Crystal & Space group & System & measured & Functional & Result \\
\hline
33R-SiC & R3m & +1% biaxial strain in the (11-20) plane, other dimensions held & unstrained SiC (α, wurtzite type): static permittivity = 10.2 (at 1 MHz) & PBEsol & static εr 10.7 \\
LN-type zinc metatitanate & - & - & ZnTiO3 (R-3): band gap = 3.1 eV & PBEsol+U & calculated smallest direct gap 3.388 eV \\
Ir2Co4AlGa5 & I4/mmm & - & - & LDA & total magnetic moment per atom 0.03 Bohr magnetons per atom \\
tetragonal iron hemiboride & - & - & - & PBEsol+DMFT & maximum PM-phase persistent d-shell moment 1.050 μB; max. d-shell μ_inst 2.020 μB; QP mass enhancement 2.426 \\
Na2LiInI4 & I4/mmm & - & - & WC & directionally averaged hole effective mass (harmonic mean) 0.202 mₑ; Voigt–Reuss–Hill shear modulus 8.71 GPa; isotropic Young's modulus in the Voigt–Reuss–Hill (VRH) scheme 22.61 GPa; C11 43.36 GPa; C12 4.47 GPa \\
Pb7SnTe8 & P4/mmm & - & - & r²SCAN & directionally averaged hole effective mass (harmonic mean) 0.086 mₑ \\
Mg3GeN & Pm-3m & - & - & r2SCAN+SOC & formation energy from the elements -0.52 eV/atom \\
Ti2ZrS3Se3 & P3m1 & at 2 GPa & - & r2SCAN+D3(BJ) & frequency of the lowest Γ-point optical mode (negative values denote imaginary frequencies) 31.55 cm^-1 \\
MgY2Te4 & R-3m & - & - & LDA & calculated smallest direct gap 1.811 eV \\
Si3Ge2Sn & P3m1 & - & - & PBEsol & C44 40.89 GPa; ν (Hill average) 0.250; HV (empirical estimate) 6.408 GPa; longitudinal wave speed cL in a polycrystal 5.524 km s⁻¹; polycrystalline shear wave velocity 3.187 km s⁻¹; θD from elastic constants 370.1 K \\
Ba2PdH4 & I4/mmm & - & - & r²SCAN & directionally averaged hole effective mass (harmonic mean) 1.944 mₑ \\
GeSi11C2 & R3m & - & - & SevenNet-0 (machine-learned potential) & bulk modulus B 82 GPa \\